Calculated properties

## Mg substituting for Ga at the Pt(001)/GaN(0001) interface, 1.42×10¹⁴ per cm²
HSE results
remark: the cell has a built-in field; a lone dopant may differ; an idealized interface; the same calculation in r2SCAN failed its lab check on Si and Ge
n-type Schottky barrier Φ$_{Bn}$: 2.30 eV
Schottky barrier height for holes: 0.90 eV

## Ru on H-terminated diamond(001)
r²SCAN with HSE06 band edges results
remark: this method failed its lab check
n-type Schottky barrier height: 4.91 eV
p-type Schottky barrier height: 0.39 eV

## film of MoSi$_{2}$(001) on Cu$_{2}$HgSiS$_{4}$(110)
r²SCAN+rVV10 with HSE06 band edges results
remark: this method failed a lab check: a barrier's change between two metals on one substrate
n-type Schottky barrier height: 0.43 eV
p-type Schottky barrier height: 1.21 eV

## ScSn2 on β-Ga2O3(001)
r²SCAN with HSE06 band edges results
remark: this method failed its lab check
n-type Schottky barrier height: -0.11 eV
p-type Schottky barrier height: 4.30 eV

## ML phosphorene/Os(10-10)
r²SCAN+rVV10 with HSE06 band edges results
remark: the sheet didn't stay whole; this method failed a lab check: a barrier's change between two contacts, against spectra
n-type Schottky barrier height: 0.803 eV
p-type Schottky barrier height: 0.715 eV

## Mo contact to BeTe(001)
r²SCAN with HSE06 band edges results
remark: this method failed a lab check: a barrier's change between two contacts on one III–V crystal; this method failed a lab check: a barrier's change between two nitrides or other such compounds on Si or Ge
n-type Schottky barrier height: 2.38 eV
p-type Schottky barrier height: 0.03 eV

## CuZn(110)–C(111) (diamond structure) interface
r²SCAN+rVV10 with HSE06 band edges results
n-type Schottky barrier height: 3.65 eV

## Zn(0001) on B2O3(01−11) (trigonal boria structure)
r²SCAN+rVV10 with HSE06 band edges results
n-type Schottky barrier height: 2.87 eV

## NbRh contact to ZnS(110)
r²SCAN with HSE06 band edges results
remark: this method failed its lab check
n-type Schottky barrier height: 1.23 eV
p-type Schottky barrier height: 2.13 eV

## film of YPt$_{2}$(111) on KNdTe$_{2}$(0001)
r²SCAN+rVV10 with HSE06 band edges results
remark: this method failed a lab check: a barrier's change between two metals on one substrate; 4f levels left out
n-type Schottky barrier height: 0.12 eV
p-type Schottky barrier height: 1.47 eV

## film of Cr$_{2}$AlC(0001) on Ca$_{5}$P$_{3}$O$_{12}$F(0001)
r²SCAN+rVV10 with HSE06 band edges results
remark: this method failed a lab check: a barrier's change between two metals on one substrate
n-type Schottky barrier height: 3.12 eV
p-type Schottky barrier height: 4.42 eV

## ML PtTe$_{2}$/Cr(100)
r²SCAN+rVV10 with HSE06 band edges results
remark: the sheet didn't stay whole; this method failed a lab check: a barrier's change between two contacts, against spectra
n-type Schottky barrier height: 1.121 eV
p-type Schottky barrier height: -0.47 eV

## TaRh$_{3}$ contact to 3C-SiC(001)
r²SCAN with HSE06 band edges results
remark: this method failed its lab check
n-type Schottky barrier height: 0.70 eV
p-type Schottky barrier height: 1.53 eV

## YSb on diamond(001)
r²SCAN with HSE06 band edges results
remark: this method failed its lab check
n-type Schottky barrier height: 4.53 eV
p-type Schottky barrier height: 0.77 eV

## Mo$_{3}$Si contact to InAs(110)
r²SCAN with HSE06 band edges results
remark: this method failed a lab check: a barrier's change between two contacts on one III–V crystal; this method failed a lab check: a barrier's change between two nitrides or other such compounds on Si or Ge
n-type Schottky barrier height: -0.61 eV
p-type Schottky barrier height: 0.86 eV

## Ta contact to α-Ga$_{2}$O$_{3}$(11-20)
r²SCAN with HSE06 band edges results
remark: this method failed its lab check
n-type Schottky barrier height: 0.47 eV
p-type Schottky barrier height: 4.15 eV

## film of IrGe(101) on rhombohedral InSe(0001)
r²SCAN+rVV10 with HSE06 band edges results
remark: this method failed a lab check: a barrier's change between two metals on one substrate
n-type Schottky barrier height: 0.04 eV
p-type Schottky barrier height: 1.08 eV

## PdSb$_{2}$ contact to β-Ga$_{2}$O$_{3}$(001)
r²SCAN with HSE06 band edges results
remark: this method failed its lab check
n-type Schottky barrier height: 1.22 eV
p-type Schottky barrier height: 2.96 eV

## TaS$_{2}$ contact to 3C-SiC(001)
r²SCAN with HSE06 band edges results
remark: this method failed its lab check
n-type Schottky barrier height: -0.14 eV
p-type Schottky barrier height: 2.36 eV

## ScSe contact to Si(110)
r²SCAN with HSE06 band edges results
remark: this method failed its lab check
n-type Schottky barrier height: 0.68 eV
p-type Schottky barrier height: 0.44 eV

## NiGa contact to AlGaN$_{2}$(0001)
r²SCAN with HSE06 band edges results
remark: this method failed its lab check
n-type Schottky barrier height: 2.16 eV
p-type Schottky barrier height: 2.03 eV

## film of Pd$_{3}$S(001) on AlSb(110)
r²SCAN+rVV10 with HSE06 band edges results
remark: this method failed a lab check: a barrier's change between two metals on one substrate
n-type Schottky barrier height: 0.99 eV
p-type Schottky barrier height: 0.56 eV

## Au contact to AlSb(110)
r²SCAN with HSE06 band edges results
remark: this method failed a lab check: a barrier's change between two contacts on one III–V crystal; this method failed a lab check: a barrier's change between two nitrides or other such compounds on Si or Ge
n-type Schottky barrier height: 1.04 eV
p-type Schottky barrier height: 0.53 eV
lab value: Au on AlSb: Schottky barrier for electrons 1.08 eV (n-type), Schottky barrier for holes 0.55 eV ((110) face, 300 K, p-type, atomically clean surface, photoresponse)

## film of HfSi(001) on Ca$_{3}$AsN(110)
r²SCAN+rVV10 with HSE06 band edges results
remark: this method failed a lab check: a barrier's change between two metals on one substrate
n-type Schottky barrier height: 1.15 eV
p-type Schottky barrier height: 0.48 eV